* CH2NH2 adsorbed on Sc/Si-terminated ScSi(010) (axes c < a < b): rev-vdW-DF2 d(C_ads–Sc_surf), shortest 2.33 Å, d(N_ads–Sc_surf), shortest 2.29 Å, longest intra-adsorbate C-H bond length 1.11 Å, intra-adsorbate C–N bond length 1.51 Å, intra-adsorbate N–H bond length 1.03 Å